First-principles data

With DFT-r2SCAN, we obtain for Sc4N (space group R-3m, no. 166) (remark: the magnetic order is undecided) a net magnetic moment μ of 0.34 μB per atom.